DFT-PBEsol gives platinum atoms randomly occupying tungsten lattice sites in cubic W in #229 (3.0 per 100 lattice sites) a typical Pt–Pt NN distance of 5.31 Å, a typical dNN(Pt→W) of 2.73 Å and a typical W–W NN distance of 2.70 Å.